When Sr2CrNbO6 in Fm-3m is calculated with DFT (PBE), the maximum local magnetic moment is 2.19 μB, the μ_0M_s is 0.00 T and the FM stabilisation energy against the most favourable competing order is -72 meV per magnetic atom.
We ran r2SCAN+rVV10 on trigonal Rb2CrF6 in #164 (remark: the magnetic order is undecided) and found that its maximum local magnetic moment is 1.61 μB, its μ_0M_s is 0.17 T and its FM stabilisation energy against the most favourable competing order is 0.0 meV per magnetic atom.
When monoclinic Fe5(PO4)3(OH) in #4 is calculated with r2SCAN+U (remark: the magnetic order is undecided), the maximum local magnetic moment is 3.51 μB, the μ_0M_s is 0.20 T and the FM stabilisation energy against the most favourable competing order is -6 meV per magnetic atom.
We ran r2SCAN meta-GGA on orthorhombic BaOs2O6 in #65 and found that its maximum local magnetic moment is 0.89 μB, its μ_0M_s is 0.00 T and its FM stabilisation energy against the most favourable competing order is -153 meV per magnetic atom.
We ran r2SCAN meta-GGA on cubic YMn4In in #216 and found that its maximum local magnetic moment is 3.66 μB, its μ_0M_s is 0.00 T, its Fermi-level spin polarization magnitude is 0.0 % and its FM stabilisation energy against the most favourable competing order is -153.9 meV per magnetic atom.
We ran r2SCAN+rVV10 on BaMn2OS2 in P4/mmm and found that its maximum local magnetic moment is 3.87 μB, its μ_0M_s is 0.00 T and its FM stabilisation energy against the most favourable competing order is -197 meV per magnetic atom.
When tetragonal Li2Mn2OTe2 in #139 is calculated with r2SCAN meta-GGA, the maximum local magnetic moment is 3.98 μB, the μ_0M_s is 0.00 T and the FM stabilisation energy against the most favourable competing order is -132 meV per magnetic atom.
We ran r2SCAN meta-GGA on KMn4Sb3 in P4/mmm and found that its maximum local magnetic moment is 4.18 μB, its μ_0M_s is 0.00 T and its FM stabilisation energy against the most favourable competing order is -287 meV per magnetic atom.
When cubic UNpO6 in #225 is calculated with r2SCAN meta-GGA (remark: the magnetic order is undecided), the maximum local magnetic moment is 1.02 μB, the μ_0M_s is 0.08 T and the FM stabilisation energy against the most favourable competing order is 0.0 meV per magnetic atom.
We ran DFT (PBEsol) on orthorhombic BaCuO2 in #62 and found that its maximum local magnetic moment is 0.49 μB, its μ_0M_s is 0.00 T and its FM stabilisation energy against the most favourable competing order is -10 meV per magnetic atom.
When triclinic RbMn2(PO4)2 in #2 is calculated with r2SCAN meta-GGA, the maximum local magnetic moment is 3.69 μB, the μ_0M_s is 0.00 T and the FM stabilisation energy against the most favourable competing order is -80.2 meV per magnetic atom.
We ran r2SCAN meta-GGA on monoclinic CuNi2O3 in #12 and found that its maximum local magnetic moment is 1.57 μB and its μ_0M_s is 0.00 T.